{"formula": "ZrN", "sg": "P63/mmc", "experiment": "ZrN (Fm-3m): cohesive energy = 335 kcal/mol; ZrN (rocksalt, Fm-3m): density = 7.3 g/cm³ (X-ray density)", "xc": "r²SCAN+rVV10", "density [g/cm³]": 7.28, "cohesive energy [eV/atom]": 7.42, "states at Fermi level [per eV per atom]": 0.102}
{"formula": "Sc12Co2OsSnSi2", "sg": "Immm", "xc": "r²SCAN", "density [g/cm³]": 4.66, "energy above competing phases [meV/atom]": -12, "cohesive energy [eV/atom]": 4.88, "states at Fermi level [per eV per atom]": 0.33}
{"formula": "Y3Ga4IrO12", "sg": "Ia-3", "xc": "r²SCAN", "density [g/cm³]": 6.55, "energy above competing phases [meV/atom]": 37, "cohesive energy [eV/atom]": 5.84}
{"formula": "Na4BC11(BH4)2", "sg": "C2", "xc": "r²SCAN+rVV10", "density [g/cm³]": 1.76, "energy above competing phases [meV/atom]": 15, "cohesive energy [eV/atom]": 5.09, "states at Fermi level [per eV per atom]": 0.08}
{"formula": "Rb2Zn2HfS5", "sg": "Cmcm", "xc": "r²SCAN", "density [g/cm³]": 4.28, "energy above competing phases [meV/atom]": 20, "cohesive energy [eV/atom]": 3.97}
{"formula": "KYTe2", "sg": "R-3m", "xc": "r²SCAN+rVV10", "density [g/cm³]": 4.55, "energy above competing phases [meV/atom]": -161, "cohesive energy [eV/atom]": 4.23}
{"formula": "Hf2N2Te", "sg": "P-3m1", "xc": "r²SCAN+rVV10", "density [g/cm³]": 10.50, "energy above competing phases [meV/atom]": -26, "cohesive energy [eV/atom]": 6.80, "states at Fermi level [per eV per atom]": 0.09}
{"formula": "ThZr5C2N4", "sg": "P21/m", "xc": "r²SCAN", "density [g/cm³]": 8.01, "cohesive energy [eV/atom]": 7.32, "states at Fermi level [per eV per atom]": 0.244}
{"formula": "Y2Sc4WN8", "sg": "C2/m", "xc": "r²SCAN", "density [g/cm³]": 5.66, "cohesive energy [eV/atom]": 6.42}
{"formula": "Ca5Te3", "sg": "P4/nmm", "xc": "r²SCAN+rVV10", "density [g/cm³]": 3.42, "energy above competing phases [meV/atom]": 46, "cohesive energy [eV/atom]": 3.72, "states at Fermi level [per eV per atom]": 0.15}
{"formula": "BaCa2Ru2O7", "sg": "Cmc21", "xc": "r²SCAN", "density [g/cm³]": 5.75, "energy above competing phases [meV/atom]": 51, "cohesive energy [eV/atom]": 5.44, "states at Fermi level [per eV per atom]": 0.22}
{"formula": "Nd4SmTbTa2N8", "sg": "C2/m", "xc": "r²SCAN", "density [g/cm³]": 9.77, "energy above competing phases [meV/atom]": 55, "states at Fermi level [per eV per atom]": 0.24}
{"formula": "In(CN2)F", "sg": "Cmmm", "xc": "r²SCAN", "density [g/cm³]": 3.94, "energy above competing phases [meV/atom]": 24, "cohesive energy [eV/atom]": 4.84}
{"formula": "ilmenite CdTiO3", "sg": "R-3", "experiment": "density = 5.8 g/cm³ (ilmenite)", "xc": "r²SCAN+U", "density [g/cm³]": 5.84, "energy above competing phases [meV/atom]": -26}
{"formula": "Sr4In2N", "sg": "I41/amd", "experiment": "density = 4.69 g/cm³ (tetragonal, calculated from X-ray cell)", "xc": "r²SCAN", "density [g/cm³]": 4.69, "energy above competing phases [meV/atom]": -24, "cohesive energy [eV/atom]": 3.04, "states at Fermi level [per eV per atom]": 0.42}
{"formula": "InSbSe3", "sg": "P321", "experiment": "InSbSe3 (α, orthorhombic): density = 6.16 g/cm³", "xc": "vdW-DF-cx", "density [g/cm³]": 5.79, "energy above competing phases [meV/atom]": 12}
{"formula": "Mg3Ni4P4", "sg": "Immm", "xc": "r²SCAN", "density [g/cm³]": 4.95, "energy above competing phases [meV/atom]": 48, "cohesive energy [eV/atom]": 4.00, "states at Fermi level [per eV per atom]": 0.40}
{"formula": "V4AlC3 MAX phase", "experiment": "density = 5.16 g/cm³ (theoretical density from lattice parameters)", "xc": "r²SCAN", "density [g/cm³]": 5.33, "energy above competing phases [meV/atom]": 13, "cohesive energy [eV/atom]": 6.25, "states at Fermi level [per eV per atom]": 0.39}
{"formula": "Be4ZrN4", "sg": "C2/c", "xc": "r²SCAN", "density [g/cm³]": 3.90, "energy above competing phases [meV/atom]": 136, "cohesive energy [eV/atom]": 5.68}
{"formula": "GeN", "sg": "P3m1", "xc": "r²SCAN", "density [g/cm³]": 4.92, "cohesive energy [eV/atom]": 4.29}
{"formula": "Th2TiO6", "sg": "C2/c", "xc": "r²SCAN", "density [g/cm³]": 7.96, "energy above competing phases [meV/atom]": 98, "cohesive energy [eV/atom]": 7.54}
{"formula": "Ba7Ca16GeBr48", "sg": "P31m", "xc": "r²SCAN0", "density [g/cm³]": 3.51, "energy above competing phases [meV/atom]": 34}
{"formula": "Cu23ZnAs7PoS32", "sg": "Cm", "xc": "r²SCANh", "density [g/cm³]": 4.62, "energy above competing phases [meV/atom]": 21}
{"formula": "TaNiPd2", "sg": "I4/mmm", "xc": "LDA", "density [g/cm³]": 13.76, "energy above competing phases [meV/atom]": 34, "states at Fermi level [per eV per atom]": 0.37}